{"formula": "ScCu2Au2Sn", "sg": "Imm2", "xc": "PET-MAD-S 1.6 (machine-learned potential)", "remark": "doubtful: the cell and its end members may not have kept one structure", "enthalpy of mixing ΔH_mix from the F-43m end members ScCu4Sn and ScAu4Sn [meV/atom]": -52.12}